Calculated properties

We ran DFT-HSE06 on interstitial H near the monoclinic ZrO2(001)/amorphous SiO2 interface (amorphous SiO2 layer, 0.4 Å away from interface 1, bonded to 1 oxygen when the charge is +1 and to 2 zirconium when it is -1) (remark: one site in one model; a metastable level; the H stays a proton, with its electrons on the stack's own atoms; this method missed its lab check) and found that its ε_vert(0→+1) − E_VBM(monoclinic ZrO2) is 4.01 eV, its E(q = +1, geometry of q = 0) − E(q = +1, relaxed geometry) is 1.01 eV and its total mass-weighted displacement, +1/0 is 2.5 amu^½ Å.